| compound | space group | functional | incompressibility [GPa] |
|---|---|---|---|
| Li2Ag2SeTe | P4mm, #99 | GGA-PBEsol | 43 |
| Cu2TaCo3 | Cm | PET-OMat-S (machine-learned potential) | 170 |
| Cr4AlSnC2 | P-6m2 | PET-OMat-S (machine-learned potential) | 142 |
| Li2ZrMoO6 | R3, #146 | PET-OMat-S (machine-learned potential) | 103 |